Computed values

formula; case; functional; remark; result
amorphous SiO2 with 4.1 OH/nm²; reaction OH* + BuPO3H2 → O2P(OH)Bu* + H2O (BuPO3H2 = butylphosphonic acid), 1.45 nm² supercell; rev-vdW-DF2//r2SCAN+rVV10; "r2SCAN+rVV10 missed its lab check on barriers; one patch of a glass that a learned potential made; the slab has a lower form"; "activation barrier from the adsorbed state 1.00 eV; transition-state level, with the zero of energy at the separated reactants -0.52 eV"
clean Si(100)-p(2×2) with buckled dimers; reaction Ge2H6 → GeH3* + GeH3*, 1.18 nm² supercell; HSE06-D3(BJ)//r2SCAN+rVV10; "r2SCAN+rVV10 missed its lab check on barriers; a lower path may exist"; "activation barrier from the adsorbed state 0.79 eV; transition-state level, with the zero of energy at the separated reactants -0.13 eV"
otherwise hydrogen-terminated Si(001) 2x1 surface; "reaction SiH3Cl(g) → SiH2Cl* + H* (dissociative adsorption; SiH2Cl goes to the Ge atom and H to the Si atom) at the two atoms of one dimer (bare Si and bare Ge), 2.36 nm² surface cell"; rev-vdW-DF2//r2SCAN+rVV10; r2SCAN+rVV10 missed its lab check on barriers; "activation energy from the adsorbed state 0.25 eV; ΔE‡ measured from the infinitely separated reactants -0.15 eV; backward reaction barrier 1.75 eV"
β-Si3N4(0001) surface with 6.0 NH2/nm² and 6.0 NH/nm²; reaction N-H* + SiMe3Cl → N-SiMe2Cl* + CH4 (first ligand exchange), 1.50 nm² surface cell; r2SCAN+rVV10; "this method missed its lab check on barriers; a higher saddle may lie on the way"; "activation energy from the adsorbed state 2.22 eV; ΔE‡ measured from the infinitely separated reactants 1.78 eV; Ea,rev (from adsorbed products) 3.01 eV; energetic span δE, max(Ej − Ei) with state j after state i, desorption included 2.22 eV"